First-principles data

We ran DFT (r2SCAN) on YAuMg (P$\bar{6}$2m) and found that its mean atomic volume is 22 Å3/atom.
When a neutral Bi vacancy in Au2Bi (Fd-3m) (24-atom cell, Bi-rich) is calculated with DFT (r2SCAN) (remark: doubtful: it includes the strain energy of another functional's geometry), the ΔE$_f$ is 0.9 eV.